Calculations on an N vacancy with added O (charge +1; 1.6 Å into the GaN from the interface at the Ga face (0001) of GaN; nearest its centre are O at 0.0 Å, Ga at 2.0 Å and Ga at 2.0 Å) in a stack of coherent epitaxial film of Al₀.₂₅Ga₀.₇₅N on the (0001) surface of GaN with PBEsol on HSE06 geometries (remark: atoms' shifts narrowly missed their lab check; one small model of the interface; the alloy is an ordered stand-in) yield an initial-state Ga 2p binding-energy shift caused by the defect (mean over 4 atoms 2.0 Å from the defect's centre) of 0.77 eV and an initial-state N 1s binding-energy shift caused by the defect (mean over 12 atoms 3.2 Å from the defect's centre) of 0.43 eV.

Calculations on gaseous CrO2(OEt)2 (name: diethoxodioxochromium) with binary-encounter-Bethe (BEB) theory on Hartree-Fock orbitals with an ωB97M-V threshold (remark: not checked against measurements; its ionization threshold is unsure) yield an electron-impact ionization rate coefficient (Maxwellian electrons, kT = 2 eV) of 1.4e-16 m³/s, an electron-impact ionization rate coefficient (Maxwellian electrons, kT = 3 eV) of 1.6e-15 m³/s, an electron-impact ionization rate coefficient (Maxwellian electrons, kT = 5 eV) of 1.4e-14 m³/s and an electron-impact ionization rate coefficient (Maxwellian electrons, kT = 10 eV) of 9.3e-14 m³/s.

Calculations on Si interface diffusion at the Mo(110) ∥ β-Si₃N₄(0001) CSL interface (matched at 15:2 surface cells, rotated by 19.5°, Si3N4 strained by 3.6% and 1.5%) with r²SCAN (remark: this method missed its lab check; an idealized interface) yield an energy of the substitutional Si above the most stable state of Si there of 0.00 eV, an energy of the pair of substitutional Si and a vacancy on Mo sites above the most stable state of Si there of 0.79 eV and an energy of the Si interstitial or interstitialcy above the most stable state of Si there of 0.65 eV.

With HSE06 on r2SCAN geometries, we obtain for Ga_P at the P core of the 30° Shockley partial dislocation in BP (space group F4̄3m, No. 216) (Burgers vector 1/6⟨112⟩, line along ⟨110⟩, glide plane (111), core structure: glide set, with its core atoms paired along the line, one defect per 12.8 Å of line) (remark: not checked against measurements) a most stable charge state (at the core, Fermi level at mid-gap) of -2 e, a most stable charge state (in the bulk, Fermi level at mid-gap) of -1 e, a transition level above the bulk valence band (+1/0, in the bulk) of 0.13 eV, a transition level above the bulk valence band (0/-1, in the bulk) of 0.63 eV and a transition level above the bulk valence band (-1/-2, in the bulk) of 1.30 eV.

With optB88-vdW//rev-vdW-DF2, we obtain for the reaction cyclo[CCHCHCHCH]* → CHCHCHCHC* on Si/Ti-terminated C54-TiSi2(131) (axes a < b < c) (remark: the same calculation in rev-vdW-DF2 missed its lab check) an activation barrier from the adsorbed reactant of 1.72 eV.

With LAK on r2SCAN geometries, we obtain for an O atom (bonded to 3 Ga at 1.84 to 1.87 Å) in amorphous Ga-Zn oxide (Ga:Zn = 5:1) (defect-free, quenched sample 6) (remark: such values missed their lab check; a learned potential made the glass) a quadrupole coupling C_Q of ¹⁷O of 4.88 MHz.

With HSE06 on r2SCAN+rVV10 geometries, we obtain for polar o-phase (Pca21) ZrO₂ containing uncompensated O vacancies at a site concentration of 3.12% ((111) film at 0% biaxial strain, Zr32O62 cell, uniform polarization reversal with the polar and spacer layers swapping roles) a computed band gap (at the transition state) of 2.0 eV.

With RPBE on rescaled r2SCAN geometries, we obtain for a free-standing 1.14 nm thick (110) film of Cu (space group Fm-3m) (9 atomic layers, with 5.5 N atoms/nm² adsorbed in an ordered layer on the top face) (remark: this method missed its lab check on elements' work functions) a work function (mean of the top and bottom faces) of 4.47 eV.

With HSE06 on r2SCAN geometries, we obtain for an O atom (bonded to 1 Ga and 2 Zn; 2.82 Å from the defect) at interstitial H (charge -1; as H on metal; nearest metals Zn at 1.6 Å, Zn at 2.2 Å, Zn at 2.4 Å, Zn at 2.8 Å and Ga at 2.8 Å) in amorphous GaZnO_x (Ga/Zn = 1/1) (remark: such values missed their lab check; a learned potential made the glass; usually not the lowest form at this charge; includes a lasting rearrangement of the glass) a quadrupole coupling C_Q of ¹⁷O of 4.89 MHz.

With RPBE on r2SCAN+rVV10 geometries, we obtain for a shorted capacitor of wurtzite Al0.67Sc0.33N (0001) between Au(001) electrodes (8 cation planes thick, ordered alloy with zigzag chains of the rarer cation, fcc Au strained to fit the film, abrupt single-domain model) (remark: the same calculation in HSE06 missed its lab check) an electron barrier (interface that the polarization points away from) of 1.80 eV, an electron barrier (interface that the polarization points toward) of 1.21 eV, a hole barrier (interface that the polarization points away from) of 0.95 eV and a hole barrier (interface that the polarization points toward) of 1.54 eV.

With HSE06 on r2SCAN+rVV10 geometries, we obtain for an unsupported (110) nanosheet comprising 6 cationic layers of t-ZrO₂ (P42/nmc) (indexed on a 3.6 × 3.6 × 5.2 Å cell, with 1 HCl taken up on each face per 26 Å² cell) (remark: not checked against measurements; it may have no barrier to the lower form; sensitive to the arrangement of H; only metastable; the k-mesh can miss a band edge) an electron affinity (from the bulk band edge, face with the higher vacuum level) of 2.94 eV and an electron affinity (from the bulk band edge, face with the lower vacuum level) of 2.80 eV.

With PBEsol (partly with r2SCAN force constants) + T-matrix and Boltzmann transport, we obtain for interstitial W in cubic BAs (space group F-43m) (neutral) (remark: the same calculation in r2SCAN missed its lab check; from a small supercell, whose images affect the defect strongly; the force constants are rough) a lattice thermal conductivity at 300 K (1e17 defects/cm³) of 1200 W/(m K), a lattice thermal conductivity at 300 K (1e18 defects/cm³) of 860 W/(m K), a lattice thermal conductivity at 300 K (1e19 defects/cm³) of 284 W/(m K) and a lattice thermal conductivity at 300 K (1e20 defects/cm³) of 74.9 W/(m K).

With ωB97M-V/SMD//B3LYP-D4, we obtain for the aqueous cleavage of the Mo-O bond of MoO2(OH)-OMoO2OH (a cluster model of MoO3) by H3PO4 (2 further explicit waters, etchant at 1 mol/L, a path on which the metal first binds the new group) (remark: this method missed its lab check; includes the metal's uptake of water; the metal may hold too few waters; forms with a further bridge, which can be much lower, were left out) a Gibbs energy of the reactant complex relative to the separated reactants (25 °C) of 2.1 kJ/mol, a Gibbs energy of the first transition state relative to the separated reactants (Mo-O forms and H transfer, 25 °C) of 23.1 kJ/mol, a Gibbs energy of the first intermediate relative to the separated reactants (with the bond whole and a new group other than water on the metal, 25 °C) of -18.3 kJ/mol, a Gibbs energy of the second transition state relative to the separated reactants (H transfer, 25 °C) of 9.6 kJ/mol, a Gibbs energy of the second intermediate relative to the separated reactants (with the bond whole and a new group other than water on the metal, 25 °C) of 4.0 kJ/mol and a Gibbs energy of the third transition state relative to the separated reactants (Mo-O breaks, 25 °C) of 16.2 kJ/mol.

With PBEsol + non-self-consistent spin-orbit coupling on rescaled r2SCAN geometries, we obtain for a self-supporting film (orientation (110), thickness 0.85 nm) of OsAl (space group Pm3̄m, No. 221) (4 atomic layers, 300 K, current along [1-10]) (remark: not checked against measurements) a ballistic conductance per width (Fermi level shifted by -0.2 eV) of 8.76 G₀/nm, a ballistic conductance per width (Fermi level shifted by -0.1 eV) of 9.14 G₀/nm, a ballistic conductance per width (Fermi level shifted by +0.1 eV) of 9.10 G₀/nm and a ballistic conductance per width (Fermi level shifted by +0.2 eV) of 8.66 G₀/nm.

Calculations on Co₃₅Al₆₅ as a non-crystalline solid (melt-quenched, begun with parallel moments) with LDA on PBEsol geometries (remark: a learned potential made the glass) yield a mean size of an atom's magnetic moment of 0.00 μB and a largest size of an atom's magnetic moment of 0.01 μB.

Calculations on the recoil ejection of S from the surface of monolayer of MoS2, then modified (S replaced by 2 O: 2.9 per nm²) (kick along the outward normal to the S atom, which has 4 S-Mo bonds to the surface and lies 2.17 Å below the highest atom, 1.40 nm² cell at 0 K) with r²SCAN (remark: not checked against measurements) yield a frozen-atom removal energy (to take neutral S far away with every atom frozen) of 5.78 eV.

Calculations on the Co monomer on Ru(0001) with a quarter of the first-layer atoms replaced by Mg with transition-state theory on RPBE with PBEsol's prefactor (remark: not checked against measurements; the added element's arrangement is assumed; the prefactor is assumed, and may be tenfold off) yield a rate per path of exchange with a surface atom (25 °C) of 1e-15 s⁻¹, a rate per path of exchange with a surface atom (100 °C) of 3.8e-10 s⁻¹, a rate per path of exchange with a surface atom (250 °C) of 0.00086 s⁻¹ and a rate per path of exchange with a surface atom (400 °C) of 2.9 s⁻¹.

Calculations on an ordered monolayer of the phosphonic acid C6H2F5O3P (R-PO(OH)2 → RPO3H* + ½ H2, R = pentafluorophenyl) on bare Ta(110) surface (3.26 molecules per nm², 2 per cell) with rev-vdW-DF2 (remark: this kind of calculation missed its lab check; such tilts were far too large) yield a mean tilt of the tails from the surface normal of 34.5 degrees.

Calculations on a two-dimensional SnSe monolayer with the SnS-type lattice (at -1% biaxial strain, in a form that is relaxed from a start with the two planes slid opposite ways, and the metals close together between the chalcogens, on the polar form's lattice) with GGA-PBEsol (remark: not checked against measurements; it has no polar well) yield an energy relative to the polar form of 321.98 meV per 4-atom cell.

With HSE06 ΔSCF on r2SCAN+rVV10 geometries, we obtain for a surface Ga atom (bonded to 5 O; 1.7 Å below the adsorbate-free surface's top heavy atom) beside reacted GaEt3 (split into C4H10Ga (on O) and C2H5 (on Ga)) on bare β-Ga2O3(010) (coverage 0.73 per nm²) (remark: its lab check passed, but had no case like this; the surface is metastable, as it has a lower form; its calibration, in a metal, may not carry over; other products may be lower) a core-level Ga 2p3/2 binding energy (from the vacuum level of the adsorbate-free surface, calibrated to one measured line) of 1123.63 eV.

With PBEsol on HSE06 geometries, we obtain for interstitial Rh in wurtzite GaN (space group P63mc) (charge +1, spin 1, about C3v symmetry, nucleus: Ga with 4 N at 1.92 to 1.94 Å, 4.12 Å from the atom with the most spin, mean of 3 alike) (remark: the isotropic part lacks core polarization) an isotropic ⁶⁹Ga hyperfine coupling a of 96.2 MHz and an axial ⁶⁹Ga hyperfine coupling b (A∥ = a + 2b) of 5.81 MHz.

Calculations on an In atom (bonded to 6 O at 2.12 to 2.39 Å) in a-InGaZnO (In:Ga:Zn = 1:1:2) (defect-free, quenched sample 8) with LAK on r2SCAN geometries (remark: such values missed their lab check, which had only other elements; a learned potential made the glass) yield a quadrupole coupling C_Q of ¹¹⁵In of 174 MHz.

Calculations on vacancy-mediated migration of iron in MoP (space group P6̄m2, No. 187) (on Mo's site, paired with a vacancy of Mo) with r²SCAN (remark: not checked against measurements; activation energies built on it missed their lab check) yield a migration barrier (within the (001) plane) of 3.82 eV, a upper bound on the migration barrier (in all three dimensions) of 5.22 eV and a top of the highest hop in which the guest moves (above the lowest guest-vacancy pair) of 1.47 eV.

With TASK on r2SCAN geometries, we obtain for MgZnO₂ (Pmc21) with 12.5% of the Mg sites occupied by Nb (2.6×10²¹ cm⁻³) (ordered alloy, periodic array of neutral dopants, at the undoped r2SCAN lattice, no spin-orbit coupling) (remark: not checked against measurements) a share of the conduction band edge on Nb of 25 % and a spin splitting of the conduction band edge (minority minus majority) of 0.178 eV.

With PBEsol at r2SCAN's lattice, we obtain for a chlorine–hydrogen defect pair (Cl_S–Hᵢ) in zincblende ZnS (space group F4̄3m, No. 216) (charge 0, C2v symmetry) a mean distance from H to 2 Zn neighbours (for the defect's H, 64-site cell, one k-point) of 1.710 Å and a mean distance from Cl to 2 Zn neighbours (for the defect's Cl, 64-site cell, one k-point) of 2.351 Å.

With HSE06 on r2SCAN geometries, we obtain for an O atom (bonded to 1 In and 2 Ga; 2.96 Å from the defect) at interstitial H (charge -1; as a hydroxyl; nearest metals Ga at 2.3 Å, Ga at 2.8 Å, Ga at 2.8 Å, Ga at 2.8 Å and Ga at 3.2 Å) in amorphous InGaO_x (In/Ga = 1/5) (remark: such values missed their lab check; a learned potential made the glass; the structure isn't a minimum in HSE06; metals trap two of the electrons, and in HSE06 such forms are almost never as stable as charge +1) a quadrupole coupling C_Q of ¹⁷O of 5.50 MHz.

Calculations on HF-induced Si–Si bond scission in the silicon model cluster SiF₃–SiH(SiH₃)₂ in the aqueous phase (3 further explicit waters, etchant at 1 mol/L, associative path) with LC-ωPBE-D3(BJ)/SMD//B3LYP-D4 (remark: this method missed its lab check; B3LYP-D4 and ωB97M-V disagree, so the saddle may be misplaced; a lower path may exist) yield a Gibbs energy barrier at 25 °C (largest rise from the reactants or any minimum reached first) of 105.5 kJ/mol and a log10 of the Eyring rate per bond in s⁻¹ (25 °C, 1 mol/L of etchant) of -5.7.

With r²SCAN, we obtain for an O atom (of a hydroxyl; neighbours Ga at 1.95 Å (which has 6 O), In at 2.18 Å (6 O); H at 0.984 Å; 0.98 Å from the defect) at two interstitial H from a split H2 (charge 0; as one H on metal and a hydroxyl; the metals nearest to either H are In at 1.9 Å, In at 2.4 Å, Ga at 2.4 Å, In at 2.5 Å and In at 2.9 Å) in amorphous In-Ga oxide (In:Ga = 3:1) (remark: not checked against measurements; a learned potential made the glass; with the core hole its sign may differ) an initial-state O 1s binding-energy shift (relative to its element's mean in the defect-free film) of 0.49 eV and an initial-state O 1s binding-energy shift (relative to the same atom without the defect) of 1.01 eV.

With PW6B95-D3(BJ)//ωB97X-D3(BJ), we obtain for the gas-phase protolysis MoCp2Cl2 + CH3OH → Mo(CH3O)CpCl2 + CpH (remark: the same calculation in ωB97M-V missed its lab check on activation energies; spin-contaminated) an activation enthalpy at 298 K (from separated reactants, singlet path) of 129.9 kJ/mol.

With binary-encounter-Bethe (BEB) theory on G0W0 levels//ωB97X-D3(BJ), we obtain for gaseous Zn(NHtBu)2 (name: bis(tert-butylamido)zinc) (remark: not checked against measurements) a total electron-impact ionization cross section at 10 eV of 0.595 Å², a total electron-impact ionization cross section at 12 eV of 1.40 Å², a total electron-impact ionization cross section at 15 eV of 4.44 Å², a total electron-impact ionization cross section at 20 eV of 11.1 Å², a total electron-impact ionization cross section at 30 eV of 20.9 Å² and a total electron-impact ionization cross section at 50 eV of 29.2 Å².

With RPBE ΔSCF on r2SCAN+rVV10 geometries, we obtain for an O atom (bonded to N, and to Al of the surface) of intact adsorbed N2O on clean Al(111) surface (coverage 0.91 per nm²) (remark: not checked against measurements; at best metastable, as a reacted form is lower) a core-level O 1s binding-energy shift (relative to O bonded to N in gaseous N2O, after adding the adsorbate-free surface's work function) of -6.55 eV.

With ωB97M-V/SMD//B3LYP-D4, we obtain for H₃PO₄-mediated Al–N bond scission in the AlN model cluster Al(OH)₂(H₂O)-NH₂ in water (3 further explicit waters, etchant at 1 mol/L, a path on which the metal first binds the new group) (remark: this method missed its lab check; includes the metal's uptake of water; the metal may hold too few waters) an electronic energy of the reactant complex relative to the separated reactants of -93.9 kJ/mol, an electronic energy of the first transition state relative to the separated reactants (Al-O forms) of -58.1 kJ/mol, an electronic energy of the intermediate relative to the separated reactants (with the bond whole and a new group other than water on the metal) of -125.0 kJ/mol, an electronic energy of the second transition state relative to the separated reactants (Al-N breaks and H transfer) of -61.4 kJ/mol and an electronic energy of the product complex relative to the separated reactants of -111.1 kJ/mol.